| formula | case | functional | remark | Δz(t = 41.04 fs) of the outgoing fragment [Å] | Δz(t = 92.04 fs) of the outgoing fragment [Å] | Δz(t = 152.04 fs) of the outgoing fragment [Å] | Δz(t = 239.04 fs) of the outgoing fragment [Å] | Δz(t = 356.03 fs) of the outgoing fragment [Å] | Δz(t = 500.03 fs) of the outgoing fragment [Å] |
|---|---|---|---|---|---|---|---|---|---|
| initially bare amorphous HfO2 surface with O replaced by 2 Cl (5.0 per nm²) | recoil ejection of HfCl3 from the surface, HfCl3 launched outward along the surface normal with 2.429 eV, all its atoms at one velocity, 1 Hf-O and 2 Hf-Cl surface bonds, Hf 1.94 Å below the highest atom, 1.19 nm² cell at 0 K, single run, the outgoing fragment being the kicked atoms with any ligands still hanging on, minus any that broke away | r2SCAN molecular dynamics | may be off, as the trajectory didn't conserve energy well; a learned potential made the glass | 0.50 | 1.01 | 1.51 | 2.00 | 2.51 | 3.01 |